DFT results

| compound | space group | case | functional | formation energy with respect to competing phases (LDA) [meV/atom] |
|---|---|---|---|---|
| TbLuBr3 | C2/m, monoclinic | compare: mixture | LDA against the same mixture relaxed again | 39 |